First-principles data

[r2SCAN] rhombohedral Cs2ScU3O12 in R-3m: magnetization M = 0.00 μ_B/atom
[r2SCAN] triclinic Ni2Pd4Cu in P1: magnetization M = 0.40 μ_B/atom
[r²SCAN+U] cubic MnNbF6 in Fm-3m: magnetization M = 0.00 μ_B/atom
[r²SCAN+U+rVV10] orthorhombic Cs2RbTiBr6 in Pmmn: magnetization M = 0.10 μ_B/atom
[r2SCAN] hexagonal Hf3Zr3MnBi2 in P-62m: magnetization M = 0.00 μ_B/atom
[r2SCAN] Fr2AmB2O7 in C2/c: magnetization M = 0.25 μ_B/atom
[r2SCAN] NaLi2PdCl6 in P1: magnetization M = 0.10 μ_B/atom
[r²SCAN+rVV10] orthorhombic NaHgOsO4 in Cmcm: magnetization M = 0.00 μ_B/atom
[r²SCAN+U] triclinic Ca2Co3O8 in P-1: magnetization M = 0.08 μ_B/atom
[r2SCAN] Cu9Ta16O48 in Fmmm: magnetization M = 0.10 μ_B/atom
[r²SCAN+U] orthorhombic Am2TiO3 in Immm: magnetization M = 0.00 μ_B/atom
[r²SCAN+U+rVV10] monoclinic HgNiCl5 in C2/c: magnetization M = 0.00 μ_B/atom
[r2SCAN] monoclinic PbEuF7 in P2_1: magnetization M = 0.67 μ_B/atom
[r2SCAN] monoclinic Sr8GaGe2 in C2/m: magnetization M = 0.00 μ_B/atom
[r2SCAN] triclinic Cu3(SeO3)2Cl2 in P-1: magnetization M = 0.00 μ_B/atom
[r2SCAN] cubic Fr2RbEuF6 in Fm-3m: magnetization M = 0.60 μ_B/atom